First-principles data

At the r²SCAN on PBEsol geometries level, the 1/2⟨110⟩ edge dislocation in Cu [Fm-3m] (Burgers vector 1/2⟨110⟩, line along ⟨112⟩, glide plane (111), dipole array with cores 22 Å apart) (remark: not checked against measurements) shows a line energy of the dislocation, sum of core energy and elastic strain energy of 0.577 eV/Å.
According to scalar-relativistic LDA, the tellurium–iridium neutral-atom pair in isolation (lowest state found, referenced to the free atoms) (remark: not checked against measurements) has an interaction potential at an internuclear distance of 0.9 Å of 496.9 eV, an interaction potential at an internuclear distance of 1 Å of 313.3 eV and an interaction potential at an internuclear distance of 1.1 Å of 199.6 eV.
At the RPBE//rev-vdW-DF2 level, the decomposition of surface-bound NH₃ to surface-bound NH₂ and H on Mo(110) with 1.7 coadsorbed C₆H₆ per nm² (A = 1.75 nm²) (remark: any barrier to entering the layer is left out) shows an E_TS relative to the gas-phase reactant of 0.44 eV.
At the RPBE on r²SCAN geometries level, Ge solute atom at an Ir lattice site, coherent TB on (111), in iridium (Ir) [Fm3̄m, cubic] (remark: not checked against measurements) shows an E_seg at the site nearest the fault plane, negative for binding of -0.106 eV.
According to r²SCAN+rVV10, an O vacancy at the 180° domain wall on (100) in polar orthorhombic (Pca2₁) HfO₂ (with the tetragonal pattern reversed and the polar layers in register, charge +2, defect at (0.25, 0.75, 0.25) of the non-polar parent's cell, 3-fold O site, one defect per 51 Å² of wall) (remark: not checked against measurements; the wall slides freely from some places; the wall is held partway through a step, so it depends on the defects' spacing; uncorrected for its images' field, which can attract the wall) has a defect–domain-wall binding energy (positive = attractive) of 1.163 eV.
According to r²SCAN on r²SCAN+rVV10 geometries, an N atom (in C6H19AlN3; bonded to 2 C and Al, and to Al of the surface) of reacted Al(NMe2)3 (turned into C6H19AlN3 (with H from the slab, on Al and O)) on amorphous Al₂O₃ surface at a coverage of 7.2 OH per nm² (adsorbed at an areal density of 0.90/nm²) (remark: one small patch, and a learned potential made the glass; the surface is metastable, as it has a lower form; other products may be lower) has a ground-state q_Bader(N) of -1.53 e, a Bader charge of N with the core hole (hole charge included) of -1.32 e and a gain in QTAIM electron population of the adsorbate due to the core hole (exaggerates the charge transfer) of 0.12.
At the optB88-vdW//r²SCAN+rVV10 level, tetrakis(dimethylamido)titanium adsorbed on a full inhibitor layer of (dimethylamino)trimethylsilane (bound by SiMe3(NMe2) + H* → SiC3H9* + C2H7N; 3.4 per nm²), less one molecule per cell, on amorphous TiO2 with 4.1 OH per nm² (1.46 nm² cell) (remark: not checked against measurements; one patch of a glass that a learned potential made) shows a ΔE_ads for the molecularly adsorbed state (negative = stable) of -1.08 eV.
At the B2GP-PLYP-D3(BJ)//ωB97X-D3(BJ) level, the gas-phase ion-pair formation e⁻ + BH(NH2)2 → B(NH2)2⁺ + H⁻ + e⁻ (remark: not checked against measurements) shows a thermodynamic threshold energy at 0 K of 9.76 eV.
According to r²SCAN+rVV10, a free-standing (111) film of 5 cation layers cut from polar orthorhombic (Pca21) ZrO2 (polar axis c, 1×2 cell, with 1 × (OH⁻ added on the positive face and H⁺ added on the negative face) per 92 Å² cell) (remark: not checked against measurements) has an average bond length d_avg in cation layer 1 counted from the face on the positive side of the polarization of 2.138 angstrom, an average bond length d_avg in cation layer 2 counted from the face on the positive side of the polarization of 2.144 angstrom, an average bond length d_avg in cation layer 3 counted from the face on the positive side of the polarization of 2.146 angstrom, an average bond length d_avg in cation layer 4 counted from the face on the positive side of the polarization of 2.145 angstrom and an average bond length d_avg in cation layer 5 counted from the face on the positive side of the polarization of 2.125 angstrom.
At the RPBE + Boltzmann transport with electron-phonon scattering level, CoTe2 [P-3m1] (remark: the same calculation in r2SCAN missed its lab check on Hall coefficients for a constant mean free path; without dispersion, so weakly bound layers or chains may lie too far apart; so anisotropic that a polycrystal's value can lie far from the mean) shows an ordinary R_H (B ∥ a, B → 0, 295 K) of 1.50 ×10⁻¹⁰ m³/C, a normal Hall coefficient at 295 K in a weak magnetic field parallel to c (negative for n-type conduction) of 0.456 ×10⁻¹⁰ m³/C, an orientationally averaged weak-field ordinary Hall coefficient at 295 K of 1.15 ×10⁻¹⁰ m³/C and a phonon-limited Hall mobility at 295 K from direction-averaged transport coefficients of 3.0 cm²/(V s).
According to transition-state theory on optB88-vdW//r²SCAN+rVV10, the reaction O-H* + TiCl4 → O-TiCl3* + HCl at a full inhibitor layer of bis(dimethylamino)dimethylsilane (bound by SiMe2(NMe2)2 + H* → SiC4H12N* + C2H7N; 2.1 per nm²), less one molecule per cell, on amorphous SiO2 with 4.1 OH per nm² (1.45 nm² cell, gas at 10 Pa) (remark: not checked against measurements; a higher saddle may lie on the way; an unconfirmed saddle; one patch of a glass that a learned potential made; the reference layer relaxed to a lower form; the slab has a lower form; with estimated vibrations) has an Arrhenius activation energy referenced to the adsorbed state at 250 °C of 0.47 eV, a log k (base 10, k in s⁻¹) for the surface reaction from the adsorbed state at 250 °C of 8.5, a log10 of the back-reaction rate constant in s⁻¹ at 250 °C of 11.2 and a log10 of the reaction probability at 250 °C of -3.5.
According to ωB97M-V//PBE0-D3(BJ), the gas-phase reaction Ti(NMe2)4(NH3) → Ti(NMe2)4 + NH3 (remark: not checked against measurements; a ligand is only loosely held) has a ΔH_diss(298 K) of the bond of 13.2 kJ mol⁻¹, a Gibbs energy change on reaction at 298 K and 1 bar of -22 kJ mol⁻¹, a Gibbs energy change on reaction at 500 K and 1 bar of -46 kJ mol⁻¹ and a Gibbs energy change on reaction at 700 K and 1 bar of -70 kJ mol⁻¹.
At the ωB97M-V//ωB97X-D3(BJ) level, dissociative electron attachment to gas-phase SnH₂(OH₂) yielding H⁻ and SnH(OH₂) (remark: not checked against measurements) shows a thermodynamic threshold energy at 0 K of 1.99 eV.
According to r²SCAN+rVV10 on r²SCAN geometries, K interstitial in a-ZrO₂ (+1 charge state, Fermi level at the middle of the gap, averaged over supercells using the most stable site in each) (remark: not checked against measurements; a learned potential made the glass) has a solution energy relative to bulk K of -1.72 eV and a solution energy relative to an isolated K atom of -2.63 eV.
At the HISS level, near-interfacial V_O in an amorphous ZrO₂/Al₂O₃ bilayer, both layers amorphous (3.0 Å from interface 1 in a-Al₂O₃, coordinated by 3 Al) (remark: one site in one model; the glass itself may hold the carrier; not converged with the cell's size; a lower structure may be missing; the same calculation in HSE06 missed its lab check) shows an ε(+2/0) − E_VBM, a-ZrO₂ of 5.07 eV.
At the scalar-relativistic r²SCAN level, the argon–cobalt neutral-atom pair in isolation (lowest state found, referenced to the free atoms) (remark: not checked against measurements; r2SCAN's free Co atom has a configuration that isn't the lowest in CCSD(T)) shows an interaction potential at an internuclear distance of 0.8 Å of 163.7 eV, an interaction potential at an internuclear distance of 0.9 Å of 100.1 eV, an interaction potential at an internuclear distance of 1 Å of 64.65 eV, an interaction potential at an internuclear distance of 1.1 Å of 42.12 eV, an interaction potential at an internuclear distance of 1.2 Å of 27.68 eV and an interaction potential at an internuclear distance of 1.3 Å of 17.96 eV.
At the r²SCAN level, a free-standing 0.57 nm thick (001) film of TaP [I41md] (4 atomic layers, unlike faces with the top one Ta-terminated, 300 K, current along the less conductive in-plane <100> axis, by projection on atomic spheres) (remark: magnetic here, unlike the bulk, perhaps spuriously; functionals differ widely on its moments) shows a fraction of the ballistic conductance carried by layer 1 from the top (Ta) of 62.9 %, a fraction of the ballistic conductance carried by layer 2 from the top (P) of 5.3 %, a fraction of the ballistic conductance carried by layer 3 from the top (Ta) of 22.9 % and a fraction of the ballistic conductance carried by layer 4 from the top (P) of 8.9 %.
At the r²SCAN+rVV10 level, NH₃ on a single free h-BN sheet (intact molecule, surface coverage 0.74 nm^-2) shows a Bader charge on the adsorbate (net, positive for electron loss) of 0.00 e and a vacuum energy level shift on adsorption of -0.21 eV.
According to r²SCAN+rVV10, monolayer SnSe (SnS type) (at +2% biaxial strain, uniform polarization reversal at fixed lattice, at the transition state) (remark: not checked against measurements) has a minimum bond length d(Sn–Se) for Sn in 5-fold coordination of 2.67 angstrom and a maximum Sn-Se distance for Sn with 5 neighbors of 3.42 angstrom.
At the LAK on r²SCAN geometries level, an O atom (bonded to 2 In and 2 Zn; 3.93 Å from the defect) at interstitial H (charge -1; as a hydroxyl; nearest metals In at 2.6 Å, Zn at 2.6 Å, Ga at 3.0 Å, Ga at 3.0 Å and Ga at 3.1 Å) in InGaZnO₄ in a low-density amorphous state at 5.24 g/cm³ (remark: such values missed their lab check; a learned potential made the glass; metals trap two of the electrons, and in HSE06 such forms are almost never as stable as charge +1) shows a NQCC C_Q for ¹⁷O of -1.47 MHz.
According to HSE06 on r²SCAN geometries, Cu interstitial at the Ga-core 90° Shockley partial dislocation in gallium monoarsenide (GaAs) [F4̄3m, cubic] (Burgers vector 1/6⟨112⟩, line along ⟨110⟩, glide plane (111), core structure: glide set, with the double-period reconstruction, one defect per 16.0 Å of line) (remark: the same calculation in r2SCAN missed its lab check in Si; includes the potential of a charged line, which depends on the cell) has a segregation energy to the dislocation for charge state +1, sign chosen so that positive means attraction of 0.88 eV.
At the ωB97M-V//ωB97X-D3(BJ) level, the gas-phase dissociative ionization e⁻ + SeH(OEt) → Se(OEt)⁺ + H + 2 e⁻ (remark: not checked against measurements) shows a thermodynamic threshold energy at 0 K of 11.48 eV.
At the r²SCAN+rVV10 level, an adatom of Ti on free-standing monolayer 2H-MoTe2 (remark: the same atoms are lower as another defect; such values missed their lab check) shows a double donor level (+2/+1) above E_v of -0.13 eV, a double donor level (+2/+1) below E_c of 1.31 eV, a vacuum-aligned ε(+2/+1) of -5.21 eV, a donor level (+1/0) above E_v of 0.70 eV, a donor level (+1/0) below E_c of 0.48 eV and a vacuum-aligned ε(+1/0) of -4.38 eV.
At the DD-PBE0 on r²SCAN geometries level, an extra In atom in amorphous SiO2 (Fermi level at mid-gap) (remark: not checked against measurements; a learned potential made the glass) shows an equilibrium charge state of 1 e.
At the transition-state theory on HSE06-D3(BJ)//r²SCAN+rVV10 level, the reaction SiH2Cl2(g) → SiH2Cl* + Cl* (dissociative adsorption) at two neighbouring top atoms (bare Si and bare Si) on Si(111) with H termination away from the reaction site (surface supercell of 1.15 nm²) (remark: r2SCAN+rVV10 missed its lab check on barriers) shows a log10(rate/s⁻¹) per free site from the gas at 1 Torr, 400 °C of 3.9, a log10(rate/s⁻¹) per free site from the gas at 1 Torr, 600 °C of 3.4, a log10(rate/s⁻¹) per free site from the gas at 1 Torr, 800 °C of 3.1, a log10(rate/s⁻¹) per free site from the gas at 1 Torr, 1000 °C of 3.0, a log10 of the surface reaction rate constant in s⁻¹, starting from the adsorbed state, at 400 °C of 11.1 and a log10 of the surface reaction rate constant in s⁻¹, starting from the adsorbed state, at 600 °C of 11.3.
According to r²SCAN+rVV10//rev-vdW-DF2, H elimination from cyclo[CH₂CH₂CH₂CHCHCH]* on Co(0001) to give chd* + H* (chd: 1,3-cyclohexadiene) (remark: not checked against measurements) has a ΔE of reaction with adsorbates at infinite separation of -0.25 eV.
At the CCSD(T)//ωB97X-D3(BJ) level, gaseous Rh(CO)(PH3) (name: carbonyl(phosphine)rhodium) (remark: not checked against measurements; a ground state's spin is unsure) shows an adiabatic IP of 7.03 eV.
At the r²SCAN+rVV10 level, the reaction Si-H + H2O → Si-OH + H2 of one molecule with one Si-H bond in a-SiCN:H with 39 at.% H (modeled as Si₃₆N₂₂C₂₈H₅₄) (scissile bond 1.49 Å, one site picked for a low-lying TS, Si reaction center bound to 1 H, 2 N and 1 C, departing H bound to 1 Si) (remark: barely checked against measurements; the glass is a bond-switching model; other bonds change too; probably about 0.2 eV too low, to judge by coupled cluster on molecules) shows a ΔE‡ (relative to the separated gas molecule and glass) of 1.09 eV and an E_TS − E(lowest state of the molecule beside the bond) of 1.51 eV.
At the r²SCAN level, an As dangling bond (backed by one As, one Ga and one In) near the interface of Al2O3 on As-terminated In0.5Ga0.5As(001) (1.3 Å into the In0.5Ga0.5As from interface 1, the upper As-terminated (001) face of In0.5Ga0.5As against Al2O3, total charge 0, reaction: As-H + H2O → As-OH + H2) (remark: one path at one site in one model; an end point may not be fully relaxed; more than one step, with one saddle converged; not checked against measurements) shows a saddle-point energy measured from the neutral passivated site and a gas-phase H₂O molecule at infinite separation of 1.19 eV.
At the r²SCAN + Boltzmann transport with a constant mean free path level, CaNi₂As₂ [I4/mmm, tetragonal] (r2SCAN-optimized geometry) (remark: this method missed its lab check) shows an ordinary R_H (B ∥ a, B → 0, 295 K) of 1.67 ×10⁻¹⁰ m³/C, a normal Hall coefficient at 295 K in a weak magnetic field parallel to c (negative for n-type conduction) of -0.343 ×10⁻¹⁰ m³/C and an orientationally averaged weak-field ordinary Hall coefficient at 295 K of 1.00 ×10⁻¹⁰ m³/C.
At the transition-state theory on r²SCAN+rVV10 level, the reaction Ru(tmm)(CO)3 → C7H5O3Ru* + H* (by C-H scission; Ru(tmm)(CO)3 = tricarbonyl(trimethylenemethane)ruthenium) at a full inhibitor layer of pentanenitrile (bound by BuCN → C5H8N* + ½ H2; 2.5 per nm²) on clean (0001) surface of ruthenium (1.57 nm² periodic slab, gas held at 10 Pa) (remark: not checked against measurements; with estimated vibrations) shows an Arrhenius activation energy referenced to the adsorbed state at 250 °C of 0.94 eV, a log10 of the prefactor of the reaction from the adsorbed state in s⁻¹ at 250 °C of 12.5, a log k (base 10, k in s⁻¹) for the surface reaction from the adsorbed state at 250 °C of 3.4, a log10 of the back-reaction rate constant in s⁻¹ at 250 °C of 8.4 and a log10 of the reaction probability at 250 °C of -8.3.
At the r²SCAN+rVV10 level, Na on Cd's site in wurtzite CdS [P63mc] shows a no. of unpaired electrons for defect charge +1 of 0.0, a no. of unpaired electrons for defect charge 0 of 1 and a no. of unpaired electrons for defect charge -1 of 0.0.